Computed values

compound & space group & system & method & result & measured \\
\hline
WS2 & P63/mmc & +4.5% biaxial strain in the (0001) plane, other dimensions held & PBE+D3(BJ) & lowest ω$_{opt}$(Γ) (< 0 if imaginary) 22.36 1/cm; orientationally averaged electronic relative permittivity ε$_{r}$,∞ 12.11 & unstrained WS2 (3R, R3m): electronic permittivity = 19 (in the basal plane, 298 K, derived from reflectance at 0.83 um) \\
SnZrSr$_{2}$O$_{6}$ & Pmm2 & - & MACE-MPA-0 (machine-learned potential) & lowest ω$_{opt}$(Γ) (< 0 if imaginary) 10.93 1/cm & - \\
PdK$_{2}$C$_{2}$ & P$\bar{3}$m1 & - & PBEsol & lowest ω$_{opt}$(Γ) (< 0 if imaginary) 52.66 1/cm; orientationally averaged electronic relative permittivity ε$_{r}$,∞ 5.668; static refractive index n(0) averaged over directions 2.381 & - \\
InGaAs2 & P3m1 & on the lattice of InGaP2 & PBE & lowest ω$_{opt}$(Γ) (< 0 if imaginary) 22.75 1/cm & - \\
InSbTe4 & Cmmm & - & PBEsol & lowest ω$_{opt}$(Γ) (< 0 if imaginary) -59.55 1/cm & - \\
calcite-type CdCO$_{3}$ & - & - & MACE-MPA-0 (machine-learned potential) & lowest ω$_{opt}$(Γ) (< 0 if imaginary) 90.75 1/cm & - \\
WPI & - & 2D slab & PBEsol & lowest ω$_{opt}$(Γ) (< 0 if imaginary) 93.96 1/cm & - \\
SiZrO$_{4}$ & Cmmm & - & SevenNet-0 (machine-learned potential) & lowest ω$_{opt}$(Γ) (< 0 if imaginary) 129.4 1/cm & - \\
BiCuCa$_{2}$O$_{4}$ & P4/mmm & - & PBE & lowest ω$_{opt}$(Γ) (< 0 if imaginary) -187.6 1/cm & - \\
NaInO & F-43m & - & SevenNet-0 (machine-learned potential) & lowest ω$_{opt}$(Γ) (< 0 if imaginary) -207.1 1/cm & - \\
HfZr$_{2}$CN$_{2}$ & I4/mmm & - & MACE-MPA-0 (machine-learned potential) & lowest ω$_{opt}$(Γ) (< 0 if imaginary) 136.3 1/cm & - \\
Ni$_{7}$Hf$_{4}$Ge$_{6}$ & Im$\bar{3}$m & - & MACE-MPA-0 (machine-learned potential) & lowest ω$_{opt}$(Γ) (< 0 if imaginary) 36.98 1/cm & - \\